Calculated properties

Calculations on the (112̄0) face of C2 Hf2 N1 Ta1 in P3m1 (t_film = 4.8 Å) with MACE-MPA-0 (machine-learned potential) yield a surface energy σ of 2.92 J/m².
With LDA, we obtain for Fe2Ni3Cu in P4/mmm an average DOS within approximately ±0.2 eV of the Fermi level of 0.732 states/eV per atom, a spin polarization P close to the Fermi level of -54.21 % and a maximum spin magnetic moment on a single atom of 2.743 Bohr magnetons.
With HSE06, we obtain for the (110) surface of NbIr4Al5 in P4/mmm (8.4 Å film) (remark: doubtful: it includes the strain energy of another functional's geometry) a surface energy σ of 2.23 J/m².
Calculations on the (0 0 1) face of Pt1 Ta1 in Pmma (t_film = 5.0 Å) with rev-vdW-DF2 yield a calculated energy band gap of 0.00 eV. Experiment gives bulk Pt1 Ta1 (phase not stated) a band gap of 0 eV (a metal, no gap).
Calculations on Cu1 F3 Tl1 in I4/mcm with r2SCAN yield a volume per atom of 14.2 Å³/atom.
Calculations on a neutral vacancy on the indium sublattice (V_In) (site 2 of 2) in ordered In₀.₇₅Al₀.₂₅P₀.₇₅As₀.₂₅ in Cm (32-atom simulation cell, with respect to the elemental phases) with r2SCAN (remark: doubtful: the cell, or its vacuum, may be too small for this result) yield a defect formation enthalpy ΔH_f of 3.66 eV.
With HSE06, we obtain for a neutral vacancy on the nitrogen sublattice (v_N) (next to 5 Ti and 1 V) in N6 Ti4 V1 Zr1 in P1 (36-atom simulation cell, with respect to the elemental phases) (remark: doubtful: it includes the strain energy of another functional's geometry) a defect formation enthalpy ΔH_f of 2.55 eV.
With PBEsol, we obtain for half-Heusler HfIrAs in F-43m a compression modulus of 179 GPa.
Calculations on a neutral vacancy on the oxygen sublattice (V_O) (site 2 of 4) in Cu1 In1 O8 W2 in P2 (24-atom simulation cell) with MS1 yield a calculated maximum gap around the Fermi energy of 0.678 eV and a calculated electronic gap between occupied and empty levels of 0.678 eV.
With PBEsol, we obtain for Hf2 Mg3 Ni3 Zr1 in Amm2 a volume per atom of 16.6 Å³/atom.
With PET-OMat-S+D3(BJ) (machine-learned potential), we obtain for a cadmium-on-gold substitution (Cd_Au) in As4 Au2 Ba3 Zn2 in P3̄m1 (1 in every 6 substituted) an energy of substitution of 0.69 eV.
With r2SCAN, we obtain for the (1 0 0) face of Au1 Cs3 Ge4 in Pmmn (t_film = 7.1 Å) an ionization potential of 2.36 eV.
With r2SCAN, we obtain for a neutral nitrogen interstitial (Nᵢ) in Au6 Si1 in P4/mmm (28-atom simulation cell) an average DOS within approximately ±0.4 eV of the Fermi level of 0.290 states/eV per atom.
With SevenNet-l3i5 (machine-learned potential), we obtain for a neutral Sn vacancy in La6SnSb in P4/mmm (32-atom cell, from the pure elements) a defect formation enthalpy ΔH_f of 2.44 eV.
Calculations on a zirconium-on-tantalum substitution (Zr_Ta) (site 2 of 2) in ordered Ta₀.₂₅Nb₀.₇₅P in Cm (1 in every 4 substituted) with HSE06 yield an energy of substitution of -0.26 eV.
With MACE-MPA-0 (machine-learned potential), we obtain for NbV4Pt5 in P4/mmm a formation energy per atom of -0.57 eV/atom.
With PBEsol, we obtain for Hf2 Ni1 Zr1 in Pnma a volume per atom of 19.0 Å³/atom.
Calculations on the (10-10) surface of ScAg3Zn2 in P63/mmc (3.9 Å film) with r2SCAN yield a surface energy σ of 1.16 J/m².
Calculations on a sheet of Bi2Sb2S3Te3 with r2SCAN+rVV10 yield a calculated maximum gap around the Fermi energy of 0.342 eV and a calculated electronic gap between occupied and empty levels of 0.342 eV.
Calculations on the (1 0 0) face of Ca1 I4 Tl2 in C2/m (t_film = 19.6 Å) with HSE06 (remark: doubtful: the cells may differ in a second way, such as a distortion that only some of them made, so their differences needn't come from the stated change) yield a calculated minimum vertical band gap of 3.534 eV.
Calculations on a neutral vacancy on the cadmium sublattice (V_Cd) (next to 2 S and 2 Se) in Cd3 S4 Se2 Zn3 in P1 (36-atom simulation cell) with r2SCAN yield a mean radial shift ⟨Δr⟩ of the defect's first neighbours (negative if inward) of -0.139 Å and a largest displacement of a host atom of 0.191 Å.
Calculations on a neutral aluminum-on-chromium antisite defect (Al_Cr) (next to 10 Al and 4 Cr) in Al1 Cr1 in Pnma (32-atom simulation cell) with PBEsol (remark: doubtful: the moment doesn't fit the electron count, so bands are partly filled on this k-mesh) yield a calculated electronic gap between occupied and empty levels of 0.000 eV.
With PET-OMat-S (machine-learned potential), we obtain for a tellurium-on-selenium substitution (Te_Se) (site 1 of 5) in Cd4 Mg2 S1 Se5 in Pm (1 in every 10 substituted) an energy of substitution of 0.60 eV.
Calculations on Mo3WReS9Te in Cm with rVV10 yield an average DOS within approximately ±0.4 eV of the Fermi level of 0.470 states/eV per atom, a spin polarization P close to the Fermi level of 5.37 %, a maximum spin magnetic moment on a single atom of 0.296 Bohr magnetons and a mixing energy relative to Mo₄ReS₉Te and W₄ReS₉Te in the Cm structure of -4.048 meV atom⁻¹.